GGA-PBEsol run on YBiAlGaO₆ (space group R3) finished: energy of mixing from Bi2AlGaO6 and Y2AlGaO6 in the R3 structure = 12.72 meV/atom, hole mass (harmonic mean over directions) = 1.628 m_e